Simulation summary

sodium indate (R-3m), treated as non-magnetic | r2SCAN | ΔH_f: -1.9 eV/atom